First-principles data

Calculations on Li2SeO4 in P4122, No. 91 with MACE-MPA-0+D3(BJ) (machine-learned potential) yield a C44 of 66.52 GPa, an ω_max(Γ) of the simulation cell of 730.1 cm-1, a Poisson's ratio νH in the Hill approximation of 0.281, a speed of sound (longitudinal, polycrystalline) of 6.238 km/s, a transverse wave speed cT in a polycrystalline solid of 3.440 km/s and a Debye temperature from elastic wave velocities of 530.9 K. With PET-MAD-S 1.6 (machine-learned potential), we obtain for SrMgCu2Ga2 in P-3m1, No. 164 a C44 of 27.35 GPa, a Poisson's ratio νH in the Hill approximation of 0.250, a speed of sound (longitudinal, polycrystalline) of 4.583 km/s, a transverse wave speed cT in a polycrystalline solid of 2.645 km/s and a Debye temperature from elastic wave velocities of 325.6 K.